At the r2SCAN+rVV10 level, the reaction N-H* + SiH2Me2 → N-SiHMe2* + H2 (first ligand exchange) on β-Si3N4(0001) with respective NH2 and NH surface densities of 6.0 and 6.0 nm⁻² (lateral cell size 1.50 nm²) shows a d_Si–N (newly formed bond, final state) of 1.72 Å.